Calculated properties

Task: estimate the r2SCAN+rVV10 result for a Pca2_1 Hf0.5Zr0.5O2 (011) slab in vacuum (8 cation layers) (polar axis along c, alternating Hf and Zr planes, 1 H2O adsorbed per 37 Å² surface cell on each side) (remark: not checked against measurements; includes the effect of the field from its faces' net charge; it may have no barrier to the lower form; only metastable).
Answer: excess stress per surface in the direction of the 5.25 Å cell edge (positive values tensile) -1.18 N/m, surface excess stress per side of the slab, at right angles to the 5.25 Å cell axis (negative if compressive) 0.10 N/m and unsigned excess shear stress τ per film face along the cell's 5.25 Å side 0.25 N/m